Calculated properties

* CoPtNi$_{2}$ intermetallic (space group P2/m): LDA (VWN) average DOS within approximately ±0.2 eV of the Fermi level 1.442 states/eV per atom, ⟨v$_{F}$⟩ 2.438 10⁵ m/s, spin polarization around the Fermi energy -70.62 %, maximum site-projected spin moment 1.752 Bohr magnetons
* fluorite-type CoSi$_{2}$, under 6 GPa: RPBE average DOS within approximately ±0.2 eV of the Fermi level 0.348 states/eV per atom, ⟨v$_{F}$⟩ 7.387 10⁵ m/s
* nickel hydride Ni$_{2}$H (space group R$\bar{3}$m), uniaxially strained by +1% along [0001], zero transverse strain: LDA average DOS within approximately ±0.2 eV of the Fermi level 1.191 states/eV per atom, ⟨v$_{F}$⟩ 2.119 10⁵ m/s, spin polarization around the Fermi energy -43.77 %, maximum site-projected spin moment 0.189 Bohr magnetons
* FeOCl, 2D sheet: BLYP (remark: not the ground state) average DOS within approximately ±0.2 eV of the Fermi level 0.622 states/eV per atom, spin polarization around the Fermi energy -8.50 %, maximum site-projected spin moment 3.932 Bohr magnetons
* MoSi$_{4}$C$_{5}$ (space group P3m1), uniaxial strain ∥ [0001]: +1.5%: PBEsol average DOS within approximately ±0.2 eV of the Fermi level 0.176 states/eV per atom, strain energy per atom 3.680 meV atom⁻¹, σ (uniaxial, tension positive) 6.972 GPa
* Si$_{3}$C$_{2}$Ge (space group Imm2), uniaxial strain ∥ [100]: -0.8%: PBEsol average DOS within approximately ±0.2 eV of the Fermi level 0.136 states/eV per atom, σ (uniaxial, tension positive) -0.593 GPa
* IrPt2PdSi4 (space group Pm): LDA average DOS within approximately ±0.2 eV of the Fermi level 0.247 states/eV per atom
* zirconium ruthenium nickel silicide ZrRuNiSi$_{2}$ (space group I$\bar{4}$m2): SCAN average DOS within approximately ±0.2 eV of the Fermi level 0.435 states/eV per atom
* MnFePd$_{6}$ intermetallic (space group P4/mmm), in the MnFeNi$_{6}$ lattice: optB86b-vdW average DOS within approximately ±0.2 eV of the Fermi level 0.772 states/eV per atom, spin polarization around the Fermi energy -4.86 %, maximum site-projected spin moment 3.298 Bohr magnetons
* AuIn$_{3}$ intermetallic (space group P6$_{3}$/mmc): r²SCAN (remark: doubtful) average DOS within approximately ±0.2 eV of the Fermi level 0.417 states/eV per atom
* CoPdSbAs (space group Pmm2), (001) biaxial strain, ε = -1.2%: LAK average DOS within approximately ±0.2 eV of the Fermi level 0.517 states/eV per atom
* Cu6SnGa (space group Pmm2): PBEsol average DOS within approximately ±0.2 eV of the Fermi level 0.281 states/eV per atom
* niobium oxide NbO (space group Pm$\bar{3}$m), (001) biaxial strain, ε = +2%: LDA average DOS within approximately ±0.2 eV of the Fermi level 0.401 states/eV per atom
* BaPb (space group Cmcm): rSCAN average DOS within approximately ±0.2 eV of the Fermi level 0.351 states/eV per atom, ⟨v$_{F}$⟩ 3.952 10⁵ m/s
* CaNi2Si2 (space group I4/mmm): PBEsol average DOS within approximately ±0.2 eV of the Fermi level 0.578 states/eV per atom, polarization-averaged intraband plasma energy 5.457 eV, ab-plane unscreened plasma frequency 5.457 eV, free-carrier plasma energy in the c direction 5.458 eV, (ρλ)_avg over directions 9.342 10⁻¹⁶ Ω m², (ρλ)_ab 8.718 10⁻¹⁶ Ω m²
* NiFe (space group C2/m): PBEsol average DOS within approximately ±0.2 eV of the Fermi level 0.875 states/eV per atom, ⟨v$_{F}$⟩ 3.021 10⁵ m/s, spin polarization around the Fermi energy -60.89 %, maximum site-projected spin moment 2.602 Bohr magnetons [lab value: Fe0.5Ni0.5 (alloy, Fm-3m): ordered moment 2.54 μB (single crystal, for Fe, 300 K, disordered, neutron scattering)]
* copper sulfide CuS (space group P4$_{2}$/mmc): LDA average DOS within approximately ±0.2 eV of the Fermi level 0.389 states/eV per atom, ⟨v$_{F}$⟩ 6.283 10⁵ m/s
* hafnium zirconium tungsten carbide HfZr$_{2}$WC$_{4}$ (space group Cm), uniaxial strain ∥ [001]: +0.5%: PBE average DOS within approximately ±0.2 eV of the Fermi level 0.293 states/eV per atom
* Nb2Se2STe, sheet, on the lattice of Mo2Se2STe: rSCAN average DOS within approximately ±0.2 eV of the Fermi level 0.782 states/eV per atom
* Ti$_{2}$S$_{3}$Se (space group Cm): LDA (remark: doubtful) average DOS within approximately ±0.2 eV of the Fermi level 0.363 states/eV per atom
* Al4P3As (space group R-3m): r²SCAN average DOS within approximately ±0.2 eV of the Fermi level 0.238 states/eV per atom
* molybdenum nitride Mo$_{2}$N (space group R$\bar{3}$m): PBEsol average DOS within approximately ±0.2 eV of the Fermi level 0.575 states/eV per atom, ⟨v$_{F}$⟩ 4.029 10⁵ m/s
* Ir$_{3}$Pb intermetallic (space group Pm$\bar{3}$m): LDA average DOS within approximately ±0.2 eV of the Fermi level 1.395 states/eV per atom
* SnCdTe2 (space group R-3m), on the lattice of PbCdTe2: LDA (VWN) average DOS within approximately ±0.2 eV of the Fermi level 0.272 states/eV per atom, ⟨v$_{F}$⟩ 6.021 10⁵ m/s
* ZrN (space group P63/mmc), on the lattice of NbN: PBE average DOS within approximately ±0.2 eV of the Fermi level 0.308 states/eV per atom
* cobalt nickel silicide CoNiSi$_{2}$ (space group P4mm), in the PtNiSi$_{2}$ lattice: LDA (VWN) average DOS within approximately ±0.2 eV of the Fermi level 0.549 states/eV per atom, ⟨v$_{F}$⟩ 3.070 10⁵ m/s
* iridium palladium nickel germanide IrPd$_{2}$NiGe$_{2}$ (space group P$\bar{4}$m2): PBEsol average DOS within approximately ±0.2 eV of the Fermi level 0.390 states/eV per atom
* Ti2Mo2CN (space group I-4m2), at 3 GPa: PBEsol average DOS within approximately ±0.2 eV of the Fermi level 0.799 states/eV per atom
* WMoSi4 (space group Cmmm): PBEsol (remark: doubtful) average DOS within approximately ±0.2 eV of the Fermi level 0.087 states/eV per atom
* AlBP2 (space group P-3m1), at 8 GPa: PBE average DOS within approximately ±0.2 eV of the Fermi level 0.278 states/eV per atom
* VHfS2Se2, sheet: LDA average DOS within approximately ±0.2 eV of the Fermi level 0.570 states/eV per atom, spin polarization around the Fermi energy 75.28 %, maximum site-projected spin moment 0.983 Bohr magnetons
* HfZrB2 (space group P4/mmm): LDA (VWN) average DOS within approximately ±0.2 eV of the Fermi level 0.577 states/eV per atom, ⟨v$_{F}$⟩ 6.385 10⁵ m/s